## Y2TiMoO8 (space group I-4)
DD-RSH-CAM results
computed energy band gap: 5.10 eV

## ordered Al0.25In0.75P0.5Sb0.5 (space group Cm)
HSE results
mean atomic volume: 28.4 Å^3/atom

## 2H-YCuO2 (space group P63/mmc), +1.6% uniaxial strain along [0001]
HSE results
mean atomic volume: 15.4 Å^3/atom

## MgIn2SnAs4 (space group I-42m), +1.5% biaxial strain in the (001) plane
HSE results
length of lattice vector a: 6.192 angstrom
c: 11.86 angstrom
D_calc: 4.908 g/cm^3
mean nearest-neighbour distance: 2.634 angstrom
shortest Mg nearest-neighbour distance: 2.638 angstrom
maximum first-shell bond length around magnesium: 2.638 angstrom

## Cd2MnS3 (space group P6_3mc)
r²SCAN results
remark: not the ground state
length of lattice vector a: 4.106 angstrom
c: 19.97 angstrom
D_calc: 4.281 g/cm^3
mean nearest-neighbour distance: 2.485 angstrom

## BaLaCuS3 (space group Cmcm)
r²SCAN results
computed energy band gap: 1.59 eV

## SrLaAgCu (space group F-43m)
GGA-PBEsol results
remark: without LO-TO splitting
top zone-centre optical mode: 126 cm^-1

## Ga2Al2As3Sb (space group C2)
r²SCAN results
me*: 0.12 m₀

## hexagonal H4NF, at p = 9 GPa
HSE results
dilatation ΔV/V: -24.49 %

## Mg3ZnCd2Cl6 (space group C2/m)
PET-OMat-S (machine-learned potential) results
mean atomic volume: 31.4 Å^3/atom

## CuRh2Pt (space group I-4m2)
r²SCAN+SOC results
D(E) averaged from about 0.2 eV below to about 0.2 eV above EF: 0.840 states/eV per atom
Fermi-surface average of vF: 3.068 10⁵ m/s

## Lu2PbF2 (space group R-3m)
r²SCAN+rVV10 results
E_f: -2.12 eV atom⁻¹

## WRh (space group Pmma)
PBEsol+SOC results
D(E) averaged from about 0.2 eV below to about 0.2 eV above EF: 0.713 states/eV per atom
Fermi-surface average of vF: 5.035 10⁵ m/s

## ordered Mg0.5Zn0.5S0.75Te0.25 (space group Amm2), -3.6% [010] uniaxial strain
MACE-MPA-0 (machine-learned potential) results
mean atomic volume: 23.7 Å^3/atom

## B5As2Sb3 (space group Imm2)
GGA-PBEsol results
computed energy band gap: 0.56 eV

## Fe2RuGa3 (space group P4/mmm)
AM05 results
remark: doubtful: it includes the strain energy of another functional's geometry
E_f: -0.17 eV atom⁻¹

## Pt2SnPb (space group P-6m2)
MACE-MPA-0 (machine-learned potential) results
max. Γ phonon freq. (computed cell): 161.3 cm^-1
ΔH_mix relative to PtSn (P63/mmc) and PtPb (P63/mmc): 8.790 meV atom⁻¹

## TiNi2P2 (space group I4/mmm)
GGA-PBEsol results
lowest ω_opt(Γ) (< 0 if imaginary): 147.7 cm^-1

## Si2CN4 (space group Aea2), strained +2.25% in shear between [001] and [100]
r²SCAN+D3(BJ)-ATM results
remark: without LO-TO splitting
top zone-centre optical mode: 2339 cm^-1

## Ti2MoNi (space group Fm-3m), with the lattice vectors of Ti2MoAl
SCAN results
net magnetic moment μ: 0.06 μB/atom

## Ca2Co3Au (space group R-3m)
WC results
net magnetic moment μ: 0.63 μB/atom

## Sr2ZnTeO6 (space group C2/m)
r²SCAN results
remark: doubtful: two programs disagree under PBEsol
directionally averaged hole effective mass (harmonic mean): 1.205 m₀

## stannite Cu2ZnSiTe4, ε_biax = +2.4% in the (100) plane, all other strains zero
r²SCAN results
remark: without LO-TO splitting
top zone-centre optical mode: 329 cm^-1

## L12 Pd3Sn
GGA-PBEsol results
max. Γ phonon freq. (computed cell): 215.4 cm^-1

## Y2In (space group P63/mmc), -1.2% uniaxial strain along [1-100]
r²SCAN results
D(E) averaged from about 0.2 eV below to about 0.2 eV above EF: 1.292 states/eV per atom
E_strained − E_unstrained: 0.657 meV atom⁻¹
uniaxial stress (+ tensile, − compressive): -0.665 GPa

## RbLiBr2 (space group R-3m)
DFT-LDA results
computed energy band gap: 4.03 eV

## ordered Na0.5Li0.5CdI3 (space group Cm)
HSE results
computed smallest direct gap: 3.305 eV

## NiCuSn2 (space group P-3m1)
HISS results
D(E) averaged from about 0.4 eV below to about 0.4 eV above EF: 0.304 states/eV per atom

## Rb2PtSe2 (space group Immm), +1.2% biaxial strain in the (100) plane
HSE results
computed smallest direct gap: 2.646 eV
E_strained − E_unstrained: 1.332 meV atom⁻¹
average of the two in-plane principal stresses (tension taken as positive): 0.613 GPa

## ordered Cd0.5Hg0.5Se0.75Te0.25 (space group R3m)
PET-OMAD-S (machine-learned potential) results
mean atomic volume: 29.9 Å^3/atom

## Ba2YAgO4 (space group P4/mmm)
r²SCAN results
directionally averaged hole effective mass (harmonic mean): 0.876 m₀

## InSe (space group C2/m), ε_biax = +1.5% in the (100) plane, all other strains zero
rVV10 results
remark: doubtful: it relaxed to a cell whose proportions differ from the given one's by over 8%
lowest ω_opt(Γ) (< 0 if imaginary): 51.80 cm^-1